Simulation summary

Formula & Space group & Case & Functional & Result \\
\hline
AlNi$_2$P & P2$_1$/c & (0 1 0) slab, 13.6 Å thick film & r²SCAN+rVV10 & computed band gap 0.00 eV \\
SnPd$_5$ & C2/m & - & HSEsol & computed band gap 0.00 eV \\
WNiFe$_2$ & P4/mmm & - & vdW-DF2 & density of states within about 0.4 eV of the Fermi level 0.775 states/eV per atom; spin polarisation near the Fermi level -30.38 %; largest spin moment on one atom 1.110 μB \\
AlZr$_4$C$_3$ & P6$_3$/mmc & neutral native C interstitial, 48 atoms per supercell & v2-sregTM & density of states within about 0.4 eV of the Fermi level 0.257 states/eV per atom \\